DFT results

Calculations on NOV (P21/c) with DFT-LDA yield a hole mass (harmonic mean over directions) of 0.736 m_e.
Calculations on C15 Cr2Ta with BEEF-vdW yield a theoretical band gap of 0.0 eV.